| Compound | Case | Functional | Remark | Result |
|---|---|---|---|---|
| reaction chd* → cyclo[CH2CHCHCHCHCH]* + H* on Mo(110) precovered with 3.6 PF3 per nm² | 1.12 nm² cell, chd: 1,3-cyclohexadiene | harmonic transition-state theory on r²SCAN+rVV10//rev-vdW-DF2 | the same calculation in rev-vdW-DF2 missed its lab check on clean surfaces' barriers; any barrier to entering the layer is left out; may be too fast, as any rise to the separated fragments isn't counted | log10 of the reaction probability per collision from the gas (300 °C, if the layer doesn't block it) 0.0 |
| reaction Ru(CH2CHCHCH2)(PhEt)* → Ru(PhEt)* + CH2CHCHCH2* on Ru(0001) precovered with 7.5 O per nm² | 1.59 nm² cell, PhEt: ethylbenzene | harmonic transition-state theory on optB88-vdW//rev-vdW-DF2 | the same calculation in rev-vdW-DF2 missed its lab check on clean surfaces' barriers; the barrier may be far too high, as the path may not begin at the reactant's lowest pose; DFT didn't follow the whole path; the saddle is mainly another motion than the bond's breaking; may be too fast, as any rise to the separated fragments isn't counted | log10 of the reaction probability per collision from the gas (300 °C, if the layer doesn't block it) -0.9 |
| the reaction Rh(C2H4)2(acac)* → Rh(C2H4)2* + acac* on Rh(111) precovered with 10.2 Si per nm² | 1.57 nm² cell, acac: acetylacetonate | harmonic transition-state theory on r²SCAN+rVV10//rev-vdW-DF2 | the same calculation in rev-vdW-DF2 missed its lab check on clean surfaces' barriers; the saddle has no imaginary mode on a rigid slab; the surface itself rearranges; the slab's lower magnetic state isn't used; may be too fast, as any rise to the separated fragments isn't counted | log10 of the reaction probability per collision from the gas (300 °C) 0.0 |